DFT results

Formula; Symmetry; System; Functional; Result
WMo3S8; Imm2; -2.25% biaxial strain in the (010) plane; PBE+D3(BJ); "longest W bond length in the first coordination shell 2.391 Å; (010) out-of-plane strain 0.770 %"
ordered W0.25Mo0.75Te2; Imm2; pressure: 1.5 GPa; r2SCAN+rVV10; "longest W bond length in the first coordination shell 2.719 Å; volume change -3.644 %"
ordered W0.75Mo0.25Se2; Imm2; -2% isotropic strain within the (010) plane; PBE+D3(BJ); "longest W bond length in the first coordination shell 2.525 Å; (010) out-of-plane strain 0.807 %"
WSSe; Cm; -1.6% isotropic strain within the (100) plane; PBE+D3(BJ); "longest W bond length in the first coordination shell 2.528 Å; (100) out-of-plane strain 0.600 %"
W7Mo; C2/m; -1.2% biaxial strain in the (001) plane; DFT (r2SCAN); "longest W bond length in the first coordination shell 2.768 Å; (001) out-of-plane strain 1.010 %"
tritungsten carbide; Pnma; -2.4% isotropic strain within the (010) plane; DFT (r2SCAN); "longest W bond length in the first coordination shell 2.200 Å; (010) out-of-plane strain 2.608 %"
Al4W; Cm; -1% isotropic strain within the (010) plane; DFT (PBE); "longest W bond length in the first coordination shell 2.861 Å; (010) out-of-plane strain 0.557 %"
ordered W0.5Mo0.5S1.5Se0.5; Cm; -1.5% isotropic strain within the (100) plane; PBE+D3(BJ); "longest W bond length in the first coordination shell 2.520 Å; (100) out-of-plane strain 0.793 %"
WTaCN; Pm; +4.5% biaxial strain in the (001) plane; DFT (r2SCAN); "longest W bond length in the first coordination shell 2.300 Å; (001) out-of-plane strain -2.089 %"
bismuth tungstate; Aea2; -; DFT (PBEsol); longest W bond length in the first coordination shell 1.867 Å
W3ZrHf4C8; Cm; -2.4% isotropic strain within the (001) plane; DFT (PBEsol); "longest W bond length in the first coordination shell 2.380 Å; (001) out-of-plane strain 1.683 %"
ordered W0.5Mo0.5O3; Pmm2; -1.5% isotropic strain within the (001) plane; DFT (PBEsol); "longest W bond length in the first coordination shell 1.883 Å; (001) out-of-plane strain 1.512 %"
MoWNbS6; Cm; +2% isotropic strain within the (100) plane; PBE+D3(BJ); "longest W bond length in the first coordination shell 2.427 Å; (100) out-of-plane strain -1.779 %"
W4Ti; Fmmm; -1.6% isotropic strain within the (001) plane; DFT (PBEsol); "longest W bond length in the first coordination shell 2.746 Å; (001) out-of-plane strain 1.320 %"
ordered W0.5Mo0.5Te2; Cm; uniaxial strain ε = -0.8% along [010]; rev-vdW-DF2; "longest W bond length in the first coordination shell 2.737 Å; average transverse strain 0.198 %"
ordered W0.25Mo0.75O3; Pm; +2.4% isotropic strain within the (001) plane; rVV10; "longest W bond length in the first coordination shell 2.219 Å; (001) out-of-plane strain -3.366 %"
W3Ag; P2/m; at 2.5 GPa; DFT (PBE); "longest W bond length in the first coordination shell 3.333 Å; volume change -1.051 %"
TiWC; Pna2_1; +1.5% isotropic strain within the (001) plane; DFT (PBE); "longest W bond length in the first coordination shell 2.143 Å; (001) out-of-plane strain -1.087 %"
ZrWMo2Se2Te6; Pm; at 4 GPa; rev-vdW-DF2; "longest W bond length in the first coordination shell 2.812 Å; volume change -8.080 %"
WHfO5; Pm; -3% isotropic strain within the (010) plane; DFT (PBEsol); "longest W bond length in the first coordination shell 1.976 Å; (010) out-of-plane strain 0.271 %"
ordered W0.25Mo0.75SSe; Cm; uniaxial strain ε = +3% along [001]; PBE+D3(BJ); "longest W bond length in the first coordination shell 2.529 Å; average transverse strain -0.536 %"
WMoO4; Cmmm; -; DFT (PBE); longest W bond length in the first coordination shell 2.040 Å
W3V; Cmmm; +0.8% isotropic strain within the (010) plane; DFT (r2SCAN); "longest W bond length in the first coordination shell 3.164 Å; (010) out-of-plane strain -0.766 %"
tungsten trioxide; P1; -0.75% isotropic strain within the (001) plane; DFT (PBE); "longest W bond length in the first coordination shell 2.041 Å; (001) out-of-plane strain 1.150 %"